According to HSE06 + one-dimensional multiphonon theory, Au on the Ti site (Au_Ti) in tetragonal O3SrTi (space group I4/mcm) (net spin 0 μB at charge -1 and 1 μB at charge -2) (remark: one charge is never the lowest (negative U); depends on the cell's size; may include a distortion of the host itself; depends on where the coupling is taken; such values missed their lab check badly, and real capture can be far faster) has an electron trapping cross-section at 300 K, direct multiphonon mechanism, trap charge -1 before capture of 2.5e-16 cm², an electron trapping cross-section at 150 K, direct multiphonon mechanism, trap charge -1 before capture of 3e-16 cm², an electron trapping cross-section at 450 K, direct multiphonon mechanism, trap charge -1 before capture of 2.3e-16 cm², a Cn (300 K, direct multiphonon capture, defect charge q = -1 before capture) of 2.9e-09 cm³/s and an activation energy of the electron capture cross-section near 300 K, charge state -1 of -0.01 eV.
According to r²SCAN+rVV10, hydroxylated α-Al2O3(1-102), with 4.1 terminal OH and 4.1 bridging OH per nm², after adsorbing 3.3 HF per nm² (1.22 nm² cell) (remark: the starting surface has a lower form) has a back-bond scission count per cell of 0.
At the rev-vdW-DF2 level, the AlCl* → Al* + Cl* step on Al/Rh-terminated RhAl(110) carrying a preadsorbed oxygen density of 8.9 per nm² (1.01 nm² cell) (remark: this method missed its lab check on clean surfaces' barriers; the saddle has no imaginary mode on a rigid slab; the surface itself rearranges; the layer rearranges into a higher form than its reference, and a lower one may exist; may include a further rebuilding of the surface; any barrier to entering the layer is left out) shows an ETS relative to the gas-phase reactant of -3.06 eV.
At the r²SCAN level, the N–vacancy complex (N_O–V_Ga) in beta-Ga2O3 (space group C2/m) (on the Ga site with 4 O neighbours at a mean 1.84 Å and the O site with 3 Ga neighbours at a mean 1.91 Å, net spin 1 μB at charge +3 and 0 μB at charge +2, in a metastable form at charge +2) (remark: one charge is never the lowest (negative U); the same atoms are lower as another defect; it has rearranged away from the named sites; the host also self-traps holes; from an extrapolated curve; such barriers missed their lab check, and real ones can be far lower) shows a classical hole capture barrier at charge +2 from the configuration coordinate diagram of 0.46 eV and an activation barrier for capture of a hole at charge +2, Marcus model of 0.32 eV.
According to ωB97X-D3(BJ), the Ga(CH3CH)(C2H5)2 + CHF3 abstraction channel of the gas-phase Ga(C2H5)3 + CF3 reaction has a Hirshfeld charge of Ga in the first product of 0.46 e, a new C–H bond length in the second product of 1.10 Å, a Mayer bond order of the second product's new carbon–hydrogen bond of 0.99 and a q_Hirshfeld(C) in product 2 of 0.21 e.
According to rev-vdW-DF2//r²SCAN+rVV10, the ligand transfer O* + PCl3 → O-PCl2* + Cl*, which hands Cl to a top Mg atom (originally bonded to 5 O) on clean MgO(100) surface (1.41 nm² cell) (remark: not checked against measurements; a higher saddle may lie on the way; the saddle covers only a later part of the step; the saddle may be that of another motion) has a ΔE‡ relative to the adsorbed state of 0.59 eV and an apparent activation barrier relative to the separated reactants of -0.76 eV.
According to rev-vdW-DF2, the band of the rock of CH3 bonded to N (mixed with the antisymmetric deformation of CH3 bonded to N; the highest in wavenumber of 3 such; 4 modes per cell) at the reacting site after the step Hf(NMe2)4 → Hf(NMe2)3* + NMe2* on Ru(0001), with a quarter layer of O in hcp hollows (2×2) (1.0 nm² cell) (remark: such values missed their lab check in r2SCAN+rVV10; the product may have lower forms) has an intensity-weighted mean harmonic frequency of 1219 1/cm.
According to PBEsol on HSE06 geometries, the N–Si complex (N_P–Si_Ga) in zincblende GaP (space group F-43m) (charge 0, spin 1/2, about Cs symmetry, nucleus: Ga with 4 P at 2.35 to 2.41 Å, 4.07 Å from the atom with the most spin, mean of 2 alike) (remark: probably depends on the cell's size; the isotropic part lacks core polarization) has a gallium-69 contact hyperfine constant of 186 MHz and a dipolar hyperfine coupling T(⁶⁹Ga) (A∥ = A_iso + 2T) of 4.13 MHz.